First-principles data

Crystal & Space group & System & Theory & Result \\
\hline
MoTa$_{4}$SSe$_{9}$ & R3m, #160 & - & LDA & electronic DOS in a window of about ±0.4 eV centered on the Fermi energy 0.550 states/eV per atom \\
Ir$_{4}$Mg$_{2}$SrSi$_{4}$ & I-42m, #121 & P = 5 GPa & TM & electronic DOS in a window of about ±0.4 eV centered on the Fermi energy 0.373 states/eV per atom \\
Co6NiTa2Ti2 & P3m1 & - & vdW-DF-C09 & electronic DOS in a window of about ±0.4 eV centered on the Fermi energy 0.935 states/eV per atom \\
Sn$_{3}$V$_{2}$S$_{3}$Se$_{7}$ & P3m1, #156 & same cell size and shape as V$_{2}$Pt$_{3}$S$_{3}$Se$_{7}$ & r2SCAN+D3(BJ) & electronic DOS in a window of about ±0.4 eV centered on the Fermi energy 0.381 states/eV per atom; electron spin polarization in an energy window around E$_{F}$ 72.76 %; largest single-site spin moment (m$_{max}$) 1.563 μ_B \\
Hf$_{2}$Te & C2/m, #12 & biaxially strained by +2% in the (001) plane & HSEsol & electronic DOS in a window of about ±0.4 eV centered on the Fermi energy 0.494 states/eV per atom \\
In$_{2}$B$_{6}$N$_{5}$P$_{3}$ & P3m1, #156 & - & PBEsol & electronic DOS in a window of about ±0.4 eV centered on the Fermi energy 0.070 states/eV per atom \\
C$_{12}$H$_{12}$Br$_{4}$CuN$_{2}$ & P-1, #2 & P = 2 GPa & rVV10 & electronic DOS in a window of about ±0.4 eV centered on the Fermi energy 0.080 states/eV per atom \\
Pt$_{3}$Ti$_{2}$S$_{4}$Se$_{6}$ & P3m1, #156 & - & rev-vdW-DF2 & electronic DOS in a window of about ±0.4 eV centered on the Fermi energy 0.371 states/eV per atom \\